Simulation summary

substitutional P at the C site near the interface between SiO2 and the polar faces of 4H-SiC, 1.2 Å into the 4H-SiC from interface 1, the Si face, (0001), of 4H-SiC against SiO2, at a site bonded to 4 Si
functional: HISS
remark: one site in one model; shallow levels aren't counted
stable charge across the gap of 4H-SiC: 1 e